Simulation summary

compound & symmetry & case & theory & remark & result \\
\hline
Ti6NbMoC4 & R3m & - & HSE & - & electronic density of states near the Fermi level (within about 0.4 eV) 0.484 states/eV per atom \\
Ti3RhMnCo & I4/mmm & - & DFT-LDA & - & electronic density of states near the Fermi level (within about 0.4 eV) 0.860 states/eV per atom; highest spin magnetic moment among all atomic sites 0.000 μ_B \\
Sc3HfTi2P6 & C2/m & - & GGA-PBEsol & - & electronic density of states near the Fermi level (within about 0.4 eV) 0.424 states/eV per atom \\
ordered MoS1.75Te0.25 & R3m & - & HISS & doubtful: the run may have ended in a false, metastable or unconverged electronic or spin state & electronic density of states near the Fermi level (within about 0.4 eV) 0.498 states/eV per atom \\
Ir6Zn3Al2Ga & Immm & - & GGA-PBEsol & - & electronic density of states near the Fermi level (within about 0.4 eV) 0.314 states/eV per atom; Hill-averaged shear modulus GH 117.0 GPa; VRH-averaged elastic modulus E 302.8 GPa; max. Γ phonon freq. (computed cell) 329.6 cm-1; formation energy referenced to the Fm-3m phases of Ir2ZnGa and Ir2ZnAl -1.824 meV/atom; ν_VRH 0.294 \\
Sc6Pt4AlGa & C2/m & - & HSE & - & electronic density of states near the Fermi level (within about 0.4 eV) 0.458 states/eV per atom; max. Γ phonon freq. (computed cell) 378.7 cm-1 \\
ordered Sr0.5Ca0.5RuSi0.25Ge0.75 & I4mm & - & GGA-PBEsol & - & electronic density of states near the Fermi level (within about 0.4 eV) 0.455 states/eV per atom; Hill-averaged shear modulus GH 37.99 GPa; VRH-averaged elastic modulus E 93.50 GPa; max. Γ phonon freq. (computed cell) 370.8 cm-1; formation energy referenced to the P4mm phases of SrCaRu2Ge2 and SrCaRu2Si2 -3.777 meV/atom; ν_VRH 0.231 \\
TiAlMoNi & Cmm2 & - & AM05 & - & electronic density of states near the Fermi level (within about 0.4 eV) 0.864 states/eV per atom \\
PdAl & R-3m & - & HSEsol & - & electronic density of states near the Fermi level (within about 0.4 eV) 0.258 states/eV per atom \\
BaZnCu2 & C2/m & - & HSE & doubtful & electronic density of states near the Fermi level (within about 0.4 eV) 0.440 states/eV per atom \\
ordered Ti0.8Zr0.2SSe & P3m1 & - & DFT-LDA & - & electronic density of states near the Fermi level (within about 0.4 eV) 0.363 states/eV per atom \\
Y3HfAl8 & P3m1 & - & r2SCAN+SOC & - & electronic density of states near the Fermi level (within about 0.4 eV) 0.460 states/eV per atom \\
HfRu2In & Immm & - & HSE & - & electronic density of states near the Fermi level (within about 0.4 eV) 0.651 states/eV per atom \\
LuAl & Pm-3m & - & r2SCAN+SOC & - & electronic density of states near the Fermi level (within about 0.4 eV) 0.406 states/eV per atom \\
ordered TiMoSe2.5Te1.5 & P3m1 & at the lattice parameters of W2Mo2Se5Te3 & rVV10 & - & electronic density of states near the Fermi level (within about 0.4 eV) 0.484 states/eV per atom \\
Au2Ag2In3Sn5 & Fmm2 & - & r²SCAN & - & electronic density of states near the Fermi level (within about 0.4 eV) 0.362 states/eV per atom; max. Γ phonon freq. (computed cell) 147.2 cm-1; formation energy referenced to the P4/mmm phases of AuAgIn4 and AuAgSn4 -8.441 meV/atom \\
TiMo3 & Immm & - & vdW-DF-C09 & - & electronic density of states near the Fermi level (within about 0.4 eV) 0.694 states/eV per atom \\
Ba6Sr2CaZn3 & Cmm2 & - & GGA-PBEsol & doubtful: it relaxed to a cell whose proportions differ from the given one's by over 8% & electronic density of states near the Fermi level (within about 0.4 eV) 1.174 states/eV per atom; Hill-averaged shear modulus GH 10.52 GPa; VRH-averaged elastic modulus E 25.41 GPa; max. Γ phonon freq. (computed cell) 134.5 cm-1; formation energy referenced to the P4mm phases of Ba2SrZn and Ba2CaZn 1.418 meV/atom; ν_VRH 0.207 \\
ZrSc & Pmma & (1,1) superlattice & r²SCAN & - & electronic density of states near the Fermi level (within about 0.4 eV) 1.270 states/eV per atom; orientationally averaged unscreened plasma frequency 3.166 eV; (ρλ)_avg over directions 14.86 10⁻¹⁶ Ω m² \\
Ta3Ga2B2 & Immm & - & r²SCAN & - & electronic density of states near the Fermi level (within about 0.4 eV) 0.334 states/eV per atom \\
PbSi7C2Ge6 & Imm2 & - & DFT-LDA & - & electronic density of states near the Fermi level (within about 0.4 eV) 0.225 states/eV per atom \\
TaSe2 & P-6m2 & -3% biaxial strain in the (0001) plane & HSE06+D3(BJ) & - & electronic density of states near the Fermi level (within about 0.4 eV) 0.529 states/eV per atom; elastic strain energy 28.39 meV/atom; avg. in-plane stress (+ = tension) -7.371 GPa \\
ordered Ba0.5Sr0.5F & C2/m & - & GGA-PBEsol & - & electronic density of states near the Fermi level (within about 0.4 eV) 0.390 states/eV per atom \\
Si4Ge3C & P-43m & - & GGA-PBEsol & - & electronic density of states near the Fermi level (within about 0.4 eV) 0.123 states/eV per atom; formation energy referenced to the F-43m phases of SiC and SiGe 257.4 meV/atom \\
AgCuAl4 & P4/mcc & - & vdW-DF-cx & - & electronic density of states near the Fermi level (within about 0.4 eV) 0.320 states/eV per atom \\
ordered Hf0.25Zr0.25Ti0.5TaGe & Amm2 & under an applied pressure of 4 GPa & r2SCAN+SOC & - & electronic density of states near the Fermi level (within about 0.4 eV) 0.505 states/eV per atom \\
Sr2Pd2Mn2SiGe3 & C2 & - & HISS & - & electronic density of states near the Fermi level (within about 0.4 eV) 0.310 states/eV per atom; spin polarisation of the electronic states near the Fermi level 16.12 %; highest spin magnetic moment among all atomic sites 4.422 μ_B \\
ordered HfTa1.5Nb0.5C3 & P-3m1 & - & MS1 & - & electronic density of states near the Fermi level (within about 0.4 eV) 0.277 states/eV per atom \\
Pd3Cu & P4/mmm & - & HISS & - & electronic density of states near the Fermi level (within about 0.4 eV) 0.580 states/eV per atom; max. Γ phonon freq. (computed cell) 226.8 cm-1 \\
MoNi5 & P-1 & - & MS1 & - & electronic density of states near the Fermi level (within about 0.4 eV) 1.031 states/eV per atom \\
Nb3SnS8 & P-3m1 & - & r2SCAN+D3(BJ) & - & electronic density of states near the Fermi level (within about 0.4 eV) 0.453 states/eV per atom; max. Γ phonon freq. (computed cell) 340.4 cm-1 \\
Sc3OsRuAu & I4/mmm & - & HSEsol & - & electronic density of states near the Fermi level (within about 0.4 eV) 0.308 states/eV per atom; max. Γ phonon freq. (computed cell) 337.4 cm-1; formation energy referenced to the P4/mmm phases of Sc3Ru2Au and Sc3Os2Au -1.558 meV/atom \\